When an isolated Ir adatom on Ir(111) with in-surface Ag at a concentration of 1/4 ML is calculated with r2SCAN+rVV10 (remark: the added element's arrangement is assumed), the d_min(adatom–Ir) at the saddle point of the lowest-energy hopping path is 2.31 Å, the hTS of the easiest hop (zero at the clean surface's outermost atom) is 1.55 Å, the QTAIM (Bader) charge at the saddle point of the lowest-barrier hop is -0.09 e and the magnitude of the adatom's Hirshfeld spin moment at the transition state of the lowest-barrier hop is 1.34 Bohr magnetons.